DFT results

W [Im-3m, no. 229], Y_W center, 1 in 32 by DFT (r2SCAN) => lattice constant a 3.183 Å, mean distance from the doped site to its 8 nearest neighbours 2.827 Å, change in volume per atom 1.450 %
Na2CoSnO4 [P2/m], Pb substituting for Sn, 1 in 4 by DFT (r2SCAN) => lattice constant a 5.476 Å, lattice constant b 3.144 Å, lattice constant c 5.668 Å, mean distance from the doped site to its 6 nearest neighbours 2.200 Å, change in volume per atom 1.469 %
ordered ZrBr0.5Cl2.5 [Amm2, no. 38], S_Cl center (site 1 of 3), 1 in 20 by r2SCAN+D3(BJ) => lattice constant a 6.076 Å, lattice constant b 10.98 Å, lattice constant c 6.498 Å, mean distance from the doped site to its 2 nearest neighbours 2.433 Å, change in volume per atom -0.666 %
Sb2Se2Te [R-3m, no. 166], Nb_Sb center, 1 in 14 by r2SCAN+rVV10 => lattice constant a 4.110 Å, lattice constant c 29.49 Å, mean distance from the doped site to its 6 nearest neighbours 2.782 Å, change in volume per atom -1.229 %
NbSnTe2SSe [Pm] by r2SCAN+D3(BJ) => lattice constant a 6.461 Å, lattice constant b 3.668 Å, lattice constant c 6.941 Å, density 5.839 g/cm³, mean distance to the nearest neighbour 2.621 Å, mean distance from S to its nearest neighbour 2.368 Å
ordered BaZr0.5Ti0.5O3 [Fm-3m, no. 225] by DFT (PBEsol) => lattice constant a 8.142 Å
hexagonal Ti5Si3 by DFT (r2SCAN) => lattice constant a 7.445 Å, lattice constant c 5.111 Å [experimental value: a = 7.47 Å (hP16)]
Sr2Au3Zn4Sn [P-4m2, no. 115], Ba_Sr center, 12.5% Ba by DFT (r2SCAN) => lattice constant a 4.459 Å, lattice constant c 11.00 Å, mean distance from the doped site to its 16 nearest neighbours 3.500 Å, change in volume per atom 0.815 %
NiAs-type AlP [P6_3/mmc, no. 194], Si_P center, 4.17% Si by DFT (r2SCAN) => lattice constant a 3.614 Å, lattice constant c 5.688 Å, mean distance from the doped site to its 6 nearest neighbours 2.568 Å, change in volume per atom 0.591 %
InGa6P3As4 [Cm] by DFT (r2SCAN) => lattice constant a 6.905 Å, lattice constant b 3.986 Å, lattice constant c 22.93 Å
SrGaTaO5 [C2/c, no. 15] by hybrid DFT (HSE06) => lattice constant a 6.959 Å, lattice constant b 9.241 Å, lattice constant c 7.507 Å, density 6.323 g/cm³, mean distance to the nearest neighbour 1.952 Å, β of the conventional cell 114.5 °
Sc2PdAg [P4/mmm, no. 123] by DFT (r2SCAN) => lattice constant a 3.351 Å, lattice constant c 6.733 Å
LaPdNi3B [P6/mmm], Co substituting for Ni, 1 in 18 by DFT (r2SCAN) => lattice constant a 5.159 Å, lattice constant c 7.155 Å, mean distance from the doped site to its 2 nearest neighbours 1.987 Å, change in volume per atom -0.162 %
CaIrPtSi2 [P4/nmm, no. 129] by DFT (r2SCAN) => lattice constant a 4.116 Å, lattice constant c 10.03 Å, density 9.449 g/cm³, mean distance to the nearest neighbour 2.567 Å, shortest distance between two atoms 2.407 Å
PbCd2ZnSe4 [Cm, no. 8], In_Zn center, 1 in 4 by DFT (r2SCAN) => lattice constant a 15.56 Å, lattice constant b 4.279 Å, lattice constant c 8.274 Å, mean distance from the doped site to its 4 nearest neighbours 2.641 Å, change in volume per atom 2.061 %
ordered Ba0.75Ca0.25Mg [P4/mmm, no. 123], In_Mg center (9-fold site), 1 in 16 by DFT (r2SCAN) => lattice constant a 4.244 Å, lattice constant c 17.23 Å, mean distance from the doped site to its 9 nearest neighbours 3.538 Å, change in volume per atom -0.776 %